DFT results

At the PBE+D3 level, Bi4SbAs3Se6Te6 (space group Pm) (remark: doubtful: it includes the strain energy of another functional's geometry) shows an energy of mixing from Bi2Sb2Se3Te3 and Bi2As2Se3Te3 in the Cm structure of 2.661 meV/atom.